Computed values

crystal, space group, theory, remark, result
SrCa2Zn2, P4/mbm, r²SCAN, -, E_form -0.17 eV per atom
As2Se2S, C2/m, r2SCAN+rVV10, -, average As Bader charge 0.71 e; average Se Bader charge -0.37 e; average S Bader charge -0.67 e
Cu6GeMoS8, P6_3mc, r²SCAN, -, average QTAIM atomic volume of Cu 13.4 Å^3; average QTAIM atomic volume of Ge 13.3 Å^3; average QTAIM atomic volume of Mo 13.0 Å^3; average QTAIM atomic volume of S 24.3 Å^3
TiSnSe4, P2/m, r2SCAN+rVV10, -, unscreened Drude plasma energy 1.94 eV; lowest principal unscreened plasma frequency 1.40 eV; lowest plasmon frequency 18.40 eV; solar absorptance of an opaque sample 66 %; light transmittance τv of a 10 nm layer 52 %; hyperbolic window width 0.00 eV
Sr3Cu2Al7, R-3m, r²SCAN, -, E_form -0.29 eV per atom
AsTeSe, C2/m, r2SCAN+rVV10, -, average As Bader charge 0.46 e; average Te Bader charge -0.02 e; average Se Bader charge -0.44 e
Ni3Rh4, Cm, r²SCAN, -, net magnetization 0.64 μB/atom
Ag3CrCl2F6, C2/m, r2SCAN+U, -, volume 15.8 A^3/atom
Rh6AuZn5, Immm, r²SCAN, -, E_form -0.30 eV per atom
Sc8PtGa2, C2/m, r²SCAN, -, average QTAIM atomic volume of Sc 15.9 Å^3; average QTAIM atomic volume of Pt 40.1 Å^3; average QTAIM atomic volume of Ga 35.0 Å^3
Y2Pd4ZnAl3, P-4m2, r²SCAN, -, volume 18.3 A^3/atom
AgMnRhCl6, P-31c, r2SCAN+U, -, θCW -2.7 K
SnSO4, P-1, HSE06, -, calculated band gap 4.47 eV
Na2MnF5, P2_1/c, r2SCAN+U, -, largest sphere-integrated spin magnetisation 3.29 μ_B; mean spin splitting ⟨ΔEs⟩ of the filled bands (topmost 1 eV) 0.003 eV; avg. spin splitting (CBM to CBM + 1 eV) 0.00 eV; energy difference E_non-AM − EAM between the most stable non-altermagnetic and altermagnetic orders 0.0 meV per magnetic atom
Zr10CrSb5, I422, r²SCAN, "metallic, and in good metals electrons carry most of the heat", bulk modulus divided by modulus of rigidity 2.00; longitudinal sound velocity 5.06 km/s; sound velocity vT (shear mode) 2.77 km/s; average elastic wave velocity vm 3.09 km/s; T_Debye 329 K; minimum lattice thermal conductivity 0.75 W/(m K)
Hf2Ni9As, P4/mmm, r²SCAN, -, D(EF) with spin-orbit interaction 0.32 per eV per atom